DFT results

- amorphous WO3 with 4.1 × 10¹⁴ OH/cm² (model of W native oxide), reaction [C4H12NSi]H* + Ru(EtCp)2 → [C4H12NSi]Ru(EtCp)* + EtCpH (Ru(EtCp)2 = bis(ethylcyclopentadienyl)ruthenium) at a full inhibitor layer of bis(dimethylamino)dimethylsilane (bound by SiMe2(NMe2)2 + 2 H* → SiC4H13N* + C2H7N; 2.0 per nm²), 1.46 nm² supercell, gas pressure 10 Pa: transition-state theory on ωB97M-V//r²SCAN+rVV10 (remark: not checked against measurements; a structure isn't fully relaxed; from a constrained structure, not a true saddle; one patch of a glass that a learned potential made; with estimated vibrations) activation energy for reaction out of the adsorbed state from the Arrhenius equation at 250 °C 5.25 eV, log10 of the surface reaction rate constant relative to the adsorbed state, k in s⁻¹, T = 250 °C -37.4, lg of the reactive collision probability at the surface at 250 °C -47.4
- monoclinic ZrO2(-111), hydroxylated (4.5 bridging OH per nm²), reaction [C4H8O]H* + Hf(NMe2)4 → [C4H8O]Hf(NMe2)3* + HNMe2 (Hf(NMe2)4 = tetrakis(dimethylamido)hafnium) at a full inhibitor layer of butanal (bound by butanal + H* → C4H9O*; 3.0 per nm²), 1.33 nm² supercell, gas pressure 10 Pa: transition-state theory on optB88-vdW//r²SCAN+rVV10 (remark: not checked against measurements; from a constrained structure, not a true saddle; the top may be a constrained point on the way into the layer; with estimated vibrations) activation energy for reaction out of the adsorbed state from the Arrhenius equation at 250 °C 0.80 eV, log10 of the surface reaction rate constant relative to the adsorbed state, k in s⁻¹, T = 250 °C 0.1, log10 of the back-reaction rate constant in s⁻¹ at 250 °C 2.9, lg of the reactive collision probability at the surface at 250 °C -10.1
- bare W(110), reaction Hf(NMe2)4 → C8H23HfN4* + H* (by C-H scission; Hf(NMe2)4 = tetrakis(dimethylamido)hafnium) at a full inhibitor layer of trimethoxy(propyl)silane (bound by Si(nPr)(OMe)3 → SiC5H13O2* + CH2O* + ½ H2; 2.0 per nm²), less one molecule per cell,, 1.48 nm² cell, gas at 10 Pa: transition-state theory on rev-vdW-DF2//r²SCAN+rVV10 (remark: not checked against measurements; the reference layer relaxed to a lower form; with estimated vibrations) activation energy for reaction out of the adsorbed state from the Arrhenius equation at 250 °C 0.38 eV, log10 of the surface reaction rate constant relative to the adsorbed state, k in s⁻¹, T = 250 °C 9.4, log10 of the back-reaction rate constant in s⁻¹ at 250 °C 0.2, lg of the reactive collision probability at the surface at 250 °C 0.0
- amorphous Si3N4 with 4.3 NH2 and 4.3 NH per 100 Å² of surface, reaction MeSH → SMe* + H* (by S-H scission, opening one of the surface's Si-N bonds; MeSH = methanethiol), 1.16 nm² supercell, gas pressure 10 Pa: transition-state theory on optB88-vdW//r²SCAN+rVV10 (remark: r2SCAN+rVV10 missed its lab check on sticking probabilities; its edge-sharing tetrahedra may be unusually reactive; one patch of a glass that a learned potential made; the slab has a lower form; with estimated vibrations) activation energy for reaction out of the adsorbed state from the Arrhenius equation at 250 °C 0.68 eV, log10 of the surface reaction rate constant relative to the adsorbed state, k in s⁻¹, T = 250 °C 6.6, log10 of the back-reaction rate constant in s⁻¹ at 250 °C 7.8, log10 of the gross forward rate per site in s⁻¹ at 250 °C, not corrected for the reverse reaction 0.6